With PBEsol+U, we obtain for Ti substituting for Cu in delafossite CuAlO2 in R-3m (1 in 13) a net spin magnetic moment per cell of 3 Bohr magnetons and a largest local spin magnetic moment μ$_{spin}$ of 1.944 Bohr magnetons.

Calculations on a Sb substitutional on Pb (Sb$_{Pb}$) in Na$_{2}$PbI$_{4}$ in No. 65 (site fraction 1/4) with rMS-RPBEl yield a net spin magnetic moment per cell of 1.001 Bohr magnetons and a largest local spin magnetic moment μ$_{spin}$ of 0.329 Bohr magnetons.

With TM, we obtain for a Ga substitutional on Si (Ga$_{Si}$) in X1-Lu$_{2}$SiO$_{5}$ (site fraction 1/4) a net spin magnetic moment per cell of 1 Bohr magnetons and a largest local spin magnetic moment μ$_{spin}$ of 0.432 Bohr magnetons.

Calculations on a neutral missing H atom (v$_{H}$) (site 2 of 2) in KGeH$_{3}$ in No. 31 (simulation box of 40 atoms) with GGA-PBEsol yield a net spin magnetic moment per cell of 1 Bohr magnetons and a largest local spin magnetic moment μ$_{spin}$ of 0.067 Bohr magnetons.